Simulation summary

Sr2F3Cl in R3m, no. 160 by PET-MAD-S 1.6 (machine-learned potential) => shear modulus (Hill average) 20.40 GPa, Young's modulus (Hill average) 53.36 GPa, elastic constant C11 85.80 GPa, elastic constant C12 34.69 GPa, elastic constant C13 28.36 GPa, elastic constant C33 66.82 GPa